Within hybrid DFT (HSE06), KFeTi₂O₆ (space group C2/c, no. 15) (remark: not the ground state) is found to have a calculated widest band gap in the vicinity of the Fermi level of 3.897 eV, a calculated energy of the lowest unoccupied state relative to the highest occupied state of 3.897 eV and a maximum site-projected spin moment of 3.954 μB.